First-principles data

We ran r²SCAN on substitutional Au on the Ga site at the Ga-core 30° Shockley partial in gallium arsenide (space group F-43m) (Burgers vector 1/6⟨112⟩, line along ⟨110⟩, glide plane (111), core structure: glide set, with its core atoms paired along the line, one defect per 16.0 Å of line) (remark: this method missed its lab check in Si) and found that its E_b to the dislocation (E_b > 0 attractive), E_F at midgap, q_core = 0, q_bulk = -1 is 1.06 eV, its binding energy to the dislocation in charge state +1 (positive = attractive) is 1.54 eV and its binding energy to the dislocation in charge state 0 (positive = attractive) is 1.27 eV.

We ran r²SCAN on Zr_Si at a 60-degree perfect dislocation in silicon (space group Fd-3m) (Burgers vector 1/2⟨110⟩, line along ⟨110⟩, glide plane (111), core structure: glide set, with a 5/7 ring and its core atoms paired along the line, one defect per 15.4 Å of line) (remark: this method missed its lab check; the clean dislocation would itself be charged) and found that its binding energy to the dislocation in charge state 0 (positive = attractive) is 1.69 eV.

When substitutional W on the Si site at the Si-core 90° Shockley partial in silicon carbide (space group F-43m) (Burgers vector 1/6⟨112⟩, line along ⟨110⟩, glide plane (111), core structure: glide set, with the double-period reconstruction, one defect per 12.3 Å of line) is calculated with dielectric-dependent r2SCAN hybrid on r2SCAN geometries (remark: the same calculation in r2SCAN missed its lab check in Si), the binding energy to the dislocation in charge state +1 (positive = attractive) is 1.06 eV.